Task: estimate the HSE06 on r²SCAN geometries result for α-Ga₂O₃ (R-3c) with a 3.12% Hf fraction on the Ga sublattice (1.3×10²¹ cm⁻³) (periodic array of neutral dopants, at the undoped r2SCAN lattice, no spin-orbit coupling) (remark: this method missed its lab check).
Answer: free-carrier optical mass for light polarised along c (rigid-band host, equal electron concentration) 0.439 m₀ and rigid-band optical mass m*_opt perpendicular to c of the undoped crystal at matched electron density 0.414 m₀